HfCoNiSi2(100) surface (I-4m2), 7.4 Å thick layer / PBE+rVV10L / work function 4.53 eV
InGaSSe (R3m), Zn-for-In substitution (Zn_In), 1/7 substitution / PBE+D3(BJ) / lattice constant a 3.809 Å / lattice constant c 23.43 Å / mean distance from the doped site to its 4 nearest neighbours 2.446 Å / change in volume per atom -2.086 %
TaW2 (Fmmm) / PBE (remark: doubtful: it includes the strain energy of another functional's geometry) / formation energy -0.06 eV/atom
TiMoN2(11-20) surface (P-6m2), 4.3 Å thick layer / PBEsol / density of states within about 0.2 eV of the Fermi level 0.864 states/eV per atom
NiAs-type CrTe (P63/mmc), (11-20) surface, 6.2 Å film / PBE / density of states within about 0.4 eV of the Fermi level 0.495 states/eV per atom / spin polarisation near the Fermi level 62.72 % / largest spin moment on one atom 3.488 μB
Ta2Cr3NbC6 (Pmmm) / PET-OMat-S (machine-learned potential) / formation energy -0.15 eV/atom
matlockite PbFCl (P4/nmm), (100) surface, 10.0 Å film / SevenNet-0 (machine-learned potential) / surface energy 0.27 J/m2
In3GaSe3S (P3m1), P substituting for S, 1 in 4 / PBE+D3(BJ) / lattice constant a 3.946 Å / lattice constant c 16.25 Å / mean distance from the doped site to its 3 nearest neighbours 2.513 Å / change in volume per atom -0.507 %